1. free pair of neutral lutetium and iridium atoms, lowest-energy state found, separate α and β spatial orbitals: scalar-relativistic r2SCAN number of unpaired electrons (n_α − n_β) at r = 1 Å 0.00, number of unpaired electrons (n_α − n_β) at r = 1.1 Å 0.00, number of unpaired electrons (n_α − n_β) at r = 1.2 Å 0.00, number of unpaired electrons (n_α − n_β) at r = 1.5 Å 0.00, number of unpaired electrons (n_α − n_β) at r = 1.6 Å 0.00, number of unpaired electrons (n_α − n_β) at r = 1.8 Å 0.00
2. HfO2 (polar orthorhombic, Pca2_1) with Zr on 75% of cation sites, dopants filling adjacent cation planes in turn, the planes perpendicular to the orthorhombic c axis of the polar phase, zero stress, Zr24Hf8O64 supercell, homogeneous switching with the polar and spacer layers exchanging roles: PBEsol (remark: the same calculation in r2SCAN+rVV10 missed its lab check; another path to the same state is lower; real films switch at far lower fields) E_c (intrinsic, max. path slope, forward) 16.7 MV/cm, intrinsic switching field from the maximum slope of the energy path, backward 16.7 MV/cm
3. ZrO2 [P42/nmc], interstitial Co: r²SCAN (remark: a lower state may be missing) local magnetic moment on the Co atom in charge state 0, within its PAW sphere 1.30 Bohr magnetons
4. t-Hf0.5Zr0.5O2:Ca (P42/nmc) with 3.12% Ca on the cation sublattice and 1.56% charge-compensating V_O on the O sublattice, lattice-matched to the polar phase's (001) plane under -1% biaxial strain, own minimum-energy orientation, cation disorder from a single Zr16Hf15CaO63 SQS: r2SCAN+rVV10 (remark: this method missed its lab check) mean static dielectric constant at fixed strain 48.2, static permittivity normal to the film at fixed strain, with its fourfold axis in the film's plane 65.1, lowest principal clamped static permittivity ε^S 19.0, second-largest principal static permittivity at constant strain 60.0, largest principal static relative permittivity ε^S 65.5
5. the reaction Ti(HBr)N* → TiN* + HBr* on N/Ti-terminated TiN(100): harmonic transition-state theory on r2SCAN+rVV10//rev-vdW-DF2 (remark: the same calculation in rev-vdW-DF2 missed its lab check on barriers; freeing the products takes more than this barrier; only an estimate, as no saddle converged; a reactant or product has no intact minimum) log10 k_fwd (s⁻¹) at 200 °C 10.0, log10 k_fwd (s⁻¹) at 300 °C 10.4, log10 k_fwd (s⁻¹) at 400 °C 10.7
6. an intermediate of the gas-phase ligand exchange NiCl2 + AlH3 → NiHCl + AlH2Cl, triplet, with both the old and the new bonds: PBE0-D3(BJ)//ωB97X-D3(BJ) (remark: not checked against measurements) H − H(separated reactants) at 298 K -182.3 kJ mol⁻¹
7. InGaZnO4 (amorphous, quench rate = 3 K/ps), Zn atom (neighbours O at 1.95, 1.95, 1.96 and 2.00 Å; nearest metal In at 3.00 Å; 4.76 Å from the defect) at an O vacancy (charge +1; the missing O was bonded to 2 Ga and 1 Zn; nearest metals Ga at 1.8 Å, Zn at 2.0 Å, Ga at 2.6 Å, Ga at 3.0 Å and Zn at 3.5 Å): HSE06 on r2SCAN geometries (remark: not checked against measurements; a learned potential made the glass; the isotropic part lacks core polarization; this form is never the stable one in HSE06) isotropic value of the ⁶⁷Zn hyperfine A tensor 11.2 MHz, smallest-magnitude principal component of the zinc-67 hyperfine interaction 10.3 MHz, ⁶⁷Zn hyperfine tensor eigenvalue of second-largest magnitude 10.5 MHz, principal value of A(⁶⁷Zn) with the largest magnitude 12.7 MHz
8. magnesium monoxide, beryllium substituting for magnesium, 1 x 10^20 uncharged defects per cm³, beryllium relaxed away from the ideal site: PBEsol (partly with r2SCAN force constants) + T-matrix and Boltzmann transport (remark: the same calculation in r2SCAN missed its lab check) average rate of phonon scattering by defects at 2 THz from bond-stiffness changes alone 0.79 ns⁻¹, average rate of phonon scattering by defects at 3 THz from bond-stiffness changes alone 5.4 ns⁻¹, average rate of phonon scattering by defects at 4 THz from bond-stiffness changes alone 39 ns⁻¹, average rate of phonon scattering by defects at 6 THz from bond-stiffness changes alone 140 ns⁻¹, average rate of phonon scattering by defects at 8 THz from bond-stiffness changes alone 80 ns⁻¹, average rate of phonon scattering by defects at 12 THz from bond-stiffness changes alone 120 ns⁻¹